| Crystal | Symmetry | Functional | Remark | Highest phonon wavenumber at q = 0 (without LO–TO splitting) [cm⁻¹] |
|---|---|---|---|---|
| BaSiP2 | C2/c | r²SCAN+rVV10 | without LO-TO splitting | 508 |
| HfP2O6F2 | P-3m1 | r²SCAN+rVV10 | without LO-TO splitting | 1165 |